## Ru16GaCa7O48 (0001) surface (space group P-31m, trigonal)
DFT (r2SCAN) results
γ_surf: 0.8 J m⁻²

## Zr3WP8O28 (100) surface (space group P1, triclinic)
DFT (r2SCAN) results
γ_surf: 0.9 J m⁻²

## Cu2ZnGeSeS3 (space group Cm), (021) surface
r2SCAN+rVV10 results
remark: may be polar
γ_surf: 0.7 J m⁻²

## C6H8N4S (001) surface (space group P21/c, monoclinic)
r2SCAN+rVV10 results
γ_surf: 0.1 J m⁻²

## C16 NiZr2 (312) surface (space group I4/mcm, tetragonal), no spin
r2SCAN+rVV10 results
γ_surf: 2.1 J m⁻²

## Ti11CaB24 (10-11) surface (space group R-3m, rhombohedral)
DFT (r2SCAN) results
γ_surf: 2.9 J m⁻²

## BiRhSm (210) surface (space group Pnma, orthorhombic)
DFT (r2SCAN) results
γ_surf: 0.9 J m⁻²

## Cu3BS4 (102) surface (space group I-42m, tetragonal)
DFT (r2SCAN) results
γ_surf: 0.5 J m⁻²

## MgHo2Ge2 (211) surface (space group P4/mbm, tetragonal)
DFT (r2SCAN) results
γ_surf: 1.3 J m⁻²

## Ru9CoMn3 (01-2) surface (space group P1, triclinic)
DFT (r2SCAN) results
γ_surf: 2.5 J m⁻²

## SnRh3Mg2 (101) surface (space group Cmmm, orthorhombic)
DFT (r2SCAN) results
γ_surf: 1.9 J m⁻²

## As3TeSe6 (100) surface (space group P21/m, monoclinic)
r2SCAN+rVV10 results
remark: perhaps lowered by a distortion
γ_surf: 0.3 J m⁻²